Computed values

| compound | symmetry | system | theory | remark | result |
|---|---|---|---|---|---|
| clean (111) surface of copper | - | reaction [C5H4N]* + MoO2Cl2 → Cl* + [C5H4N]MoO2Cl* at a full inhibitor layer of pyridine (bound by pyridine → C5H4N* + ½ H2; 4.7 per nm²), 1.48 nm² of surface per supercell | optB88-vdW//r2SCAN+rVV10 | not checked against measurements; from a constrained structure, not a true saddle | ETS relative to the separated reactants 0.58 eV |
| Si0.5Ge0.5(100)(2×1) surface with one hydrogen atom bonded to each end of every dimer | - | C atom (in C4H12HfO4; bonded to 3 H and O; C-O 1.46 Å) of reacted Hf(OMe)4 (inserted into a surface Ge-Si bond), surface coverage 0.82 nm⁻² | PBEsol ΔSCF on r2SCAN+rVV10 geometries | its lab check passed, but had no case like this; one random arrangement of the alloy; other products may be lower; less sure, as electrons probably drifted into a level that the hole pulls down | BE(C 1s) relative to E_vac of the surface prior to adsorption (single-line experimental calibration) 291.38 eV |
| amorphous In-Ga-Zn oxide (In:Ga:Zn = 2:2:1) | - | O atom (bonded to 1 In and 2 Ga at 1.89 to 2.07 Å), defect-free, quenched sample 5 | DFT (r2SCAN) | such values missed their lab check; a learned potential made the glass | nuclear quadrupole coupling constant C_Q of ¹⁷O 3.50 MHz; quadrupolar asymmetry 0.60 |
| reaction Co(tmeda)Cl2(g) + 3 SiH3CH3(g) → CoSi2(s) + tmeda(g) + SiCl2(g) + 3/2 C2H4(g) + 6 H2(g) | - | tmeda: tetramethylethylenediamine | ωB97M(2) with measured sublimation enthalpies and rev-vdW-DF2's formation energy of the solid | the same calculation in ωB97M-V missed its lab check | enthalpy of reaction at 298 K 2.45 eV |
| adsorbed NF3 on bare Co(0001) | - | coverage 1.19 per nm², reacted: split into N (on Co) and 3 × F (on Co), 3 F-N bonds opened | vdW-DF2 | the same calculation in r2SCAN+rVV10 missed its lab check; other products may be lower | reactive chemisorption energy, gas-phase reference (negative = exothermic) -7.99 eV |
| wurtzite BeO | P63mc | H on O's site, charge -1, H relaxed off the site, like an interstitial beside a vacancy, no free-carrier scattering, 1e20 defects/cm³, averaged over directions | r2SCAN + T-matrix and Boltzmann transport | this method missed its lab check on dopants that give free carriers; the defect's scattering is probably a little low | phonon thermal conductivity at room temperature with mean free paths limited to 20 nm by boundary scattering 40.0 W/m·K; phonon thermal conductivity at room temperature with mean free paths limited to 100 nm by boundary scattering 78.5 W/m·K; phonon thermal conductivity at room temperature with mean free paths limited to 1000 nm by boundary scattering 120 W/m·K |
| fourth transition state in the aqueous cleavage of the Si-N bond of Si(NH2)3-NH2 (a cluster model of silicon nitride) by water (helped by acetic acid) | - | 3 further explicit waters, etchant at 1 mol/L, associative path; at this point: Si-N breaks | ωB97M-V/SMD//B3LYP-D4 | - | bond order (Wiberg) of the Si–N linkage to the departing fragment 0.08; IAO atomic charge at the Si centre 1.81 e; net atomic charge of the leaving N from IAO population analysis -0.86 e |
| m-hafnium dioxide | - | interstitial tungsten atom (W_i), at the lowest point of the migration energy curve | DFT-PBEsol | a rival form or path lies close; not checked against measurements | Ω_rel for q = +2 with EF at the valence-band maximum 13.2 Å3; relaxation volume of the defect with charge +2, electron chemical potential at the CBM 16.2 Å3 |
| amorphous In-Zn oxide (In:Zn = 1:2) | - | O atom (bonded to 4 In; 3.40 Å from the defect) at interstitial H (charge +1; as a hydroxyl; nearest metals Zn at 2.5 Å, Zn at 2.5 Å, In at 2.7 Å, In at 2.9 Å and Zn at 3.1 Å) | DFT (r2SCAN) | not checked against measurements; a learned potential made the glass; includes a lasting rearrangement of the glass; without the cell's charged background, about 0.2 eV higher per unit of positive charge; with the core hole its sign may differ | initial-state O 1s binding energy relative to the average for oxygen in the defect-free film 0.24 eV; initial-state contribution to the O 1s binding energy shift, referenced to the same atom with no defect present 0.10 eV |
| bare Si(100), with buckled dimers (p(2×2)) | - | one impact of a neutral 5 eV H atom, incident along the normal, on a line that passes 1.79 Å from Si at the top and 0.84 Å from Si 1.4 Å below the top, slab at 0 K, depths below the host's highest atom, negative above it | r2SCAN molecular dynamics | the total energy wasn't well conserved; one trajectory, not a mean | E_kin,slab(t = 104.1 fs) 1.13 eV; E_kin,slab(t = 146.2 fs) 0.95 eV |
| amorphous Si3N4 film surface with NH2 and NH site densities of 4.3 and 4.3 nm⁻², respectively | - | reaction N-H* + HfCp(NMe2)3 → N-Hf(C5H5)(NMe2)2* + HNMe2 (HfCp(NMe2)3 = (cyclopentadienyl)tris(dimethylamido)hafnium) at a full inhibitor layer of benzotriazole (bound by benzotriazole + NH2* → C6H4N3* + NH3; 3.4 per nm²), less one molecule per cell,, 1.16 nm² of surface per supercell | rev-vdW-DF2//r2SCAN+rVV10 | not checked against measurements; its edge-sharing tetrahedra may be unusually reactive; one patch of a glass that a learned potential made; the slab has a lower form | ETS relative to the separated reactants 0.89 eV; Ea from the adsorbed state 1.70 eV; change in transition-state energy on inhibition, inhibited minus uninhibited, most favourable site on each surface 1.19 eV; ΔE_rxn (separated reactants → adsorbed products) 0.83 eV; ΔEr for non-interacting reactants going to non-interacting products 0.56 eV |
| polar orthorhombic HfO2 (space group 29) with a cation-site Ti fraction of 6.25% | - | (111) thin film, in-plane biaxial strain +2%, one Hf30Ti2O64 quasirandom supercell, homogeneous ferroelectric switching along the Pbcm path in which O²⁻ penetrates the cation planes | DFT (r2SCAN) | not checked against measurements | polarization switching barrier 190.6 meV per formula unit; energy offset of the reversed-polarization state from the starting state, without dopant migration 5.3 meV per formula unit; ferroelectric polarization Ps along c, half of the total reversal 2P_s 76.4 μC/cm2 |
| tantalum-doped In2O3 (Ia-3) with [Ta_In] = 1.9×10²¹ cm⁻³ (6.25% of that sublattice) | - | charge-neutral periodic doping, site bonded to 6 oxygen atoms, cell fixed to the undoped r2SCAN lattice, dopant site symmetry 2, no spin-orbit interaction | TASK on r2SCAN geometries | not checked against measurements; another form is close in energy, and other methods may prefer it; its carriers just fill a band of the ordered array, and might be free in a random alloy | average energy above the valence band maximum of the Ta d level in the conduction band 5.41 eV; lower edge of the Ta d level in the conduction band relative to the VBM 4.79 eV; highest energy of the Ta d manifold in the CB relative to the VB edge 6.20 eV; electron filling of the tantalum d level resonant with the conduction band 0.0 %; fraction of the conduction-band Ta d level localized on Ta 55 % |
| MgAl2O4 spinel | Fd-3m | As on Mg's site | DFT (r2SCAN) | - | Bader charge of the As atom in charge state +3 2.85 e; Bader charge of the As atom in charge state +1 1.75 e; Bader charge of the As atom in charge state 0 1.18 e; Bader charge of the As atom in charge state -1 0.57 e |
| CH2C(CH)O(ads) → CH2C(C)O(ads) + H(ads) on the Ru(0001) surface | - | - | r2SCAN+rVV10//rev-vdW-DF2 | the same calculation in rev-vdW-DF2 missed its lab check | activation energy from the adsorbed reactant 0.36 eV |
| zinc(II) oxide (ZnO) | P6_3mc | bromine on an oxygen site at an I2-type (0001) stacking fault, charge state +1 | DFT (r2SCAN) | not checked against measurements | dopant segregation energy at the site closest to the fault plane, taken from the side of the polar fault with the lower dopant energy, negative values meaning segregation is favored -0.028 eV; minimum segregation energy over sites near the planar fault, for the side of the polar fault on which the defect has the lower energy, negative if bound to the fault -0.039 eV |
| quartz (silicon dioxide) | P3_221 | interstitial oxygen neighboring carbon incorporated on the silicon sublattice (O_i–C_Si), most stable configuration of each charge state | DD-r2SCAN | not checked against measurements | (+/0) level relative to the valence band maximum 3.47 eV; d(ET − EV)/dp, +1/0 level 1 meV/GPa; pressure dependence of the (+1/0) level depth below EC, d(EC − ET)/dP 128 meV/GPa |
| In-Zn-O in the amorphous phase (In:Zn at. ratio 1:1) | - | O atom (bonded to 1 In and 2 Zn; 3.56 Å from the defect) at interstitial H (charge -1; as a hydroxyl; nearest metals Zn at 2.4 Å, Zn at 2.4 Å, Zn at 2.5 Å, In at 2.7 Å and In at 3.0 Å) | LAK on r2SCAN geometries | such values missed their lab check; a learned potential made the glass; it may ionize in a larger cell; metals trap two of the electrons, and in HSE06 such forms are almost never as stable as charge +1 | nuclear quadrupole coupling constant C_Q of ¹⁷O 3.63 MHz |
| AlF2I* on γ-TiAl(110) with Al termination | - | - | rev-vdW-DF2 | - | vibrational zero-point energy change accompanying adsorption 0.01 eV; net adsorbate charge (Bader partitioning of the electron density) -1.22 e; change in work function due to adsorption of one adsorbate per 1.37 nm² 0.54 eV; upper end of the adsorbate's harmonic vibrational spectrum 495 cm^-1 |
| helium–oxygen neutral-atom pair in isolation | - | b = 0 trajectory on the lowest electronic state found, as a function of relative translational energy | scalar-relativistic ωB97M-V | not checked against measurements | distance of closest approach at 1000 eV 0.1226 Å; distance of closest approach at 3000 eV 0.0556 Å |
| amorphous InGaZnO4 with an OH coverage of 6.9 nm⁻² | - | etch step *In + *OH + HCl(g) + H2O(g) → *In-Cl + H2O(g) + H2O(g) (HCl turning OH into H2O, with H2O as the proton's relay, with its Cl going to In), periodic surface cell, 1.16 nm² in area | r2SCAN+rVV10 | not checked against measurements; one patch of a glass that a learned potential made; the surface is metastable, as it has a lower form | initial-state coadsorption energy E_coads for both molecules (negative values indicate binding) -1.03 eV; energy change of reaction, separated reactants to products after desorption -1.05 eV; final-state energy before desorption, relative to the separated reactants -2.17 eV; energy to desorb both gaseous products 1.12 eV |
| peroxide defect formed by hole self-trapping (charge state +2) in amorphous In-Ga-Zn-O (In:Ga:Zn = 1:3:2) | - | on atoms within a few Å of an O site at the top of the valence band, originally bonded to Zn at 1.93 Å, Zn at 2.07 Å, In at 2.09 Å, Zn at 2.14 Å | DD-PBE0 | a learned potential made the glass; not checked against measurements, and a related check on crystals missed; one site in one model | (2+/0) level's depth below the conduction band minimum 2.71 eV; (2+/0) level relative to the valence band maximum 1.37 eV |
| Si4O5N2 glass | - | reaction Si-O + HF → Si-F + H-O of one molecule with one Si-O bond, r(Si–O) = 1.65 Å, θ(Si–O–Si) = 91°, one bond selected for low E_product, attacked Si CN = 2 (O) + 2 (N), leaving O CN = 2 (Si) | r2SCAN on r2SCAN+rVV10 geometries | barely checked against measurements; a learned potential made the glass; probably about 0.2 eV too low, to judge by coupled cluster on molecules; the attacked bond doesn't fully break | ΔE‡ (relative to the separated gas molecule and glass) 0.48 eV; ΔE‡ relative to the molecule's lowest minimum beside the bond 0.46 eV |
| monoclinic ZrO2 | P21/c | vacancy of Zr, charge -3, spin 1/2, about C1 symmetry, nucleus: Zr with 7 O at 2.07 to 2.25 Å, 3.2 Å from the atom with the most spin | PBEsol on HSE06 geometries | this charge is never the stable one | ⁹¹Zr nuclear quadrupole coupling constant (NQCC) -19.8 MHz; net spin within the atom's Voronoi cell -0.002 electrons |
| free-standing defect-free H-phase WSe2 monolayer with one Co adatom, at 6% biaxial tensile strain | - | - | RPBE on r2SCAN+rVV10 geometries | the same calculation in r2SCAN+rVV10 missed its lab check; may not be converged | energy at the top of the pass-through barrier, relative to the atom far from the sheet -1.40 eV |
| amorphous SiOCN with 11 at.% H (Si40O40N18C10H14 model) | - | reaction Si-C + NH3 → Si-NH2 + H-C of one molecule with one Si-C bond, at one 1.89 Å bond picked for a low transition state, with the attacked Si bonded to 2 O, 1 N and 1 C, and the leaving C to 2 H and 2 Si at angles of 101°, 111° and 118° to the bond | rev-vdW-DF2 on r2SCAN+rVV10 geometries | not checked against measurements; the glass is a bond-switching model | relative energy ΔE of the reactant complex (free gas + empty glass = 0) -0.11 eV |
| a vacancy of Ba paired with a vacancy of O at the 180° domain wall on (100) in tetragonal BaTiO3 | - | with a and b clamped to SrTiO3, charge 0, defect at (0, 0, 0) and (-0.5, -0.5, 0) of the non-polar parent's cell, one defect per 65 Å² of wall, wall moving held flat | r2SCAN on r2SCAN+rVV10 geometries | not checked against measurements | ΔE‡ for motion of the undefected domain wall, same area of wall 0.312 eV |
| the gas-phase ligand exchange MoO2Cl2 + SiH3N(CH3)2 → MoO2(N(CH3)2)Cl + SiH3Cl | - | - | transition-state theory with Eckart tunneling on PW6B95-D3(BJ)//ωB97X-D3(BJ) | not checked against measurements | log10 of the bimolecular rate constant in cm³/(molecule·s) at 100 °C (high-pressure limit) -19.0; log10 of the bimolecular rate constant in cm³/(molecule·s) at 200 °C (high-pressure limit) -18.4; log10 of the bimolecular rate constant in cm³/(molecule·s) at 300 °C (high-pressure limit) -17.9; log10 of the bimolecular rate constant in cm³/(molecule·s) at 400 °C (high-pressure limit) -17.6 |
| fourth transition state in the aqueous oxidation of the Ge-Si bond of Ge(OH)2F-SiH3 (a cluster model of SiGe) by H2O2 | - | 3 further explicit waters, etchant at 1 mol/L, multistep oxidation; at this point: Ge-O forms, O-O breaks and 3 H transfers | ωB97M-V/SMD//B3LYP-D4 | - | IAO atomic charge at the Ge centre 1.05 e; net atomic charge of the leaving Si from IAO population analysis 1.03 e; forming-bond Ge–O Wiberg index 0.35 |
| rutile germanium oxide | P4_2/mnm | germanium monovacancy (V_Ge), charge 0, spin 1, about Cs symmetry, nucleus: O with 1 O at 1.23 Å and 2 Ge at 2.13 to 2.17 Å, 1.23 Å from the atom with the most spin | r2SCAN on HSE06 geometries | a lower, rearranged state exists; the state is in doubt; the ground state is unsure | ¹⁷O nuclear quadrupole coupling e²Qq/h -12.3 MHz; net spin within the atom's Voronoi cell 0.468 electrons |
| gallium(III) nitride (GaN) | - | interstitial oxygen atom (O_i), net magnetization 1 μB (q = -1), 0 μB (q = -2), metastable geometry for q = -2 | HISS | one charge is never the lowest (negative U) | generalised configuration coordinate offset ΔQ between the -1 and -2 charge states 3.10 amu^½ Å; maximum ionic displacement between the -1 and -2 charge states 0.44 Å |
| H on S's site in free-standing monolayer 1T-ZrS2 | - | - | r2SCAN+rVV10 | a shallow level, mostly set by the cell's size; depends on the cell's size; such values missed their lab check | (+/0) level relative to the valence band maximum 1.33 eV; (+/0) level's depth below the conduction band minimum 0.20 eV; absolute (+1/0) transition level (vacuum level = 0) -5.46 eV |